DFT results

[MACE-MPA-0 (machine-learned potential)] InNbO3 [P4mm] (remark: doubtful: it relaxed to a cell whose proportions differ from the given one's by over 8%): average volume per atom = 16 Å³ per atom
[r²SCAN50] ordered MgSe0.2Te0.8 [I-4m2], lattice fixed to that of Mg5STe4: computed minimum vertical band gap = 5.481 eV